DFT results

* amorphous Ga-Zn-O with Ga:Zn = 2:1, O atom (bonded to 3 Ga; 2.55 Å from the defect) at an O vacancy holding one H (charge -1; as H on metal; the missing O was bonded to 2 Ga and 1 Zn; nearest metals Zn at 1.8 Å, Ga at 1.8 Å, Ga at 2.4 Å, Ga at 3.0 Å and Ga at 3.2 Å): r²SCAN (remark: not checked against measurements; a learned potential made the glass; it may ionize in a larger cell; metals trap two of the electrons; without the cell's charged background, about 0.2 eV higher per unit of positive charge; with the core hole its sign may differ) O 1s XPS binding energy shift (initial-state approximation) referenced to the mean of all O sites in the defect-free film -0.50 eV, initial-state contribution to the O 1s binding energy shift, referenced to the same atom with no defect present -0.09 eV
* cuprite (dicopper oxide), O vacancy defect complexed with Cu-site Zn, charge -1: r²SCAN (remark: such values missed their lab check, which had only other elements) initial-state Cu 2p core-level binding-energy shift relative to the perfect crystal, averaged over 2 atoms 3.3 Å from the defect center -0.34 eV, initial-state ΔBE(Cu 2p) vs. defect-free crystal (single atom at r = 3.8 Å from defect center) -0.46 eV, initial-state Cu 2p core-level binding-energy shift relative to the perfect crystal, averaged over 2 atoms 3.9 Å from the defect center -0.44 eV, initial-state Cu 2p ΔBE referenced to the defect-free host (1 atom, distance to defect center 4.2 Å, algebraic minimum over 2 nonequivalent sites at that distance) -0.67 eV, Cu 2p BE shift vs. defect-free bulk in the initial-state approximation (single atom 4.2 Å from the defect centre, higher-valued of 2 environments at this distance) -0.50 eV
* polar orthorhombic (Pca21) HfO2 with La on 6.25% of the cation sites and V on 6.25% of the cation sites, stress-free, one quasi-random Hf28La2V2O64 cell, uniform polarization reversal with oxygen crossing the cation planes, through Pbcm: r²SCAN (remark: not checked against measurements) polarization reversal barrier 145.5 meV per formula unit, energy of the polarization-reversed state with respect to the starting state, for a fixed dopant arrangement 11.8 meV per formula unit, P_sp (half the switching charge along c) 80.9 μC cm⁻²
* Si on Se's site in free-standing monolayer GaSe: HSE (remark: such sites, shapes and spins missed their lab check) total spin moment, charge state +2 0.0 μB, distance from Si to the nearest Ga atom, charge state q = +2 2.33 Å, Si Bader charge, charge state +2 -0.27 e, total spin moment, charge state +1 1 μB, distance from Si to the nearest Se atom, charge state q = +1 2.40 Å, Si Bader charge, charge state +1 0.17 e
* amorphous In-Ga-O with In:Ga = 1:5, In atom (bonded to 5 O and 1 H; to 6 O without the defect; 2.16 Å from the defect) at an O vacancy holding one H (charge +1; as H on metal; the missing O was bonded to 1 In and 2 Ga; nearest metals Ga at 1.9 Å, Ga at 2.1 Å, In at 2.2 Å, Ga at 3.6 Å and Ga at 3.6 Å): HSE06 on r2SCAN geometries (remark: such values missed their lab check, which had only other elements; a learned potential made the glass; the sign means little, as η is near 1) ¹¹⁵In quadrupole coupling C_Q (eQV_zz/h) -145 MHz
* HfO2 with the monoclinic P21/c structure and dual cation substitution by Al (12.5%) and W (6.25%), stress-free, one quasi-random Hf26Al4W2O64 cell: r2SCAN+rVV10 effective coordination of Al atoms 5.0, average bond length of Al 1.907 Å, effective coordination of Hf atoms 6.5, average bond length of Hf 2.112 Å, effective coordination of W atoms 5.6, average bond length of W 1.930 Å
* a Si vacancy with added 3 H near the interface of Si2N2O on Si(001), 3.5 Å into the Si from interface 1: HSE (remark: one site in one model; a broken-symmetry spin state; an unsure charge correction; not checked against measurements) binding energy (positive if bound) relative to 3 separate atoms of interstitial H 8.4 Å into the Si (Fermi level at the VBM of Si) 6.89 eV, binding energy (positive if bound) relative to 3 separate atoms of interstitial H 8.4 Å into the Si (Fermi level at mid-gap of Si) 7.89 eV
* baddeleyite-type hafnium dioxide, Cu in an interstitial position complexed with Hf-site Mg, charge 0, spin 1/2, about C1 symmetry: PBEsol on HSE06 geometries total spin-up minus spin-down population of the Cu atoms 0.53 electrons, total spin-up minus spin-down population of the Hf atoms 0.01 electrons, total spin-up minus spin-down population of the Mg atoms 0.00 electrons, total spin-up minus spin-down population of the O atoms 0.47 electrons
* 2×1-reconstructed Ge(100) with OH and H sharing each dimer and no alternation of the OH side along the row, reaction O-H* + MgCp2 → O-Mg(C5H5)* + CpH (first ligand exchange), 1.28 nm² cell: r2SCAN+rVV10 (remark: not checked against measurements) adsorption energy before reaction (negative if bound) -1.03 eV, E(separated products) − E(separated reactants) -0.60 eV, best-site reaction energy including product desorption, from separated reactants to separated products (best of the sites found) -0.72 eV, E_rxn with the gaseous product still adsorbed, relative to the separated reactants -0.95 eV, ΔE_des of the gaseous product 0.34 eV
* elementary step CH3CH* → CH2CH* + H* on the Si-terminated (210) surface of HfSi (cell with b < c < a): RPBE//rev-vdW-DF2 activation energy (E_a) relative to the adsorbed reactant state 0.84 eV
* cubic BAs (F-43m), Y on B's site, neutral, Y relaxed off the site, like an interstitial beside a vacancy: r2SCAN + T-matrix (remark: not checked against measurements) lowest resonant phonon-scattering frequency, sharp or broad, from the scattering phase shifts 2.6 THz
* copper (Fm-3m, #225), Bi substitutional: RPBE on r2SCAN geometries (remark: not checked against measurements) E_sol(Bi) vs. bulk Bi 1.72 eV